Simulation summary

MgGe2ZrO5 (P3m1)
functional: rVV10
volume: 15.4 Å³/atom

Fe2Co3Pt3 (P-4m2), +4.5% shear strain between [001] and [100]
functional: DFT (PBEsol)
average DOS within approximately ±0.2 eV of the Fermi level: 0.846 states/eV per atom
spin polarization around the Fermi energy: -43.51 %
highest spin magnetic moment among all atomic sites: 2.953 μ_B
elastic strain energy: 11.27 meV atom⁻¹
τ_shear: 6.308 GPa